DFT results

crystal  system  theory  remark  ground-state intrinsic atomic orbital (IAO) charge on the gallium atom [e]
amorphous SiO<sub>2</sub> film on amorphous InGaZnO<sub>4</sub>  Ga atom (bonded to 3 O at 1.80 to 1.83 Å and 1 F at 1.91 Å; bonded to the added F; 5.8 Å into the amorphous InGaZnO4 from the interface) at an O vacancy with added F (charge +1; 6.4 Å into the amorphous InGaZnO4 from the interface) in a stack  HSE  one small model of the interface  1.07